DFT results

Compound  Space group  System  Method  Remark  Surface energy [J/m²]
(100)-oriented orthorhombic Cu₂Zn₃ surface  Fdd2, #43  8.7 Å thick film  PBEsol  -  1.14
Ba2Mg2ScBi4  C2/m  (001) surface, 7.2 Å film  HSE06  doubtful: it includes the strain energy of another functional's geometry  0.45
(100)-oriented monoclinic Sc₄TiO₄Se₄ surface  C2/m, #12  19.7 Å thick film  HSE06  doubtful: it includes the strain energy of another functional's geometry  0.87
(001)-oriented triclinic KGeTe₃ surface  P-1, #2  6.5 Å thick film  LDA  doubtful: it includes the strain energy of another functional's geometry  0.28